At the ωB97M-V/SMD//B3LYP-D4 with no outer waters level, [Ni(NH3)5(H2O)]3+ in water (octahedral, one unpaired electron) shows a minimum Ni–NH3 Wiberg bond order of 0.29, a largest WBI for Ni-N(ammine) bonds of 0.40 and a Wiberg bond index between nickel and the aqua ligand of 0.13.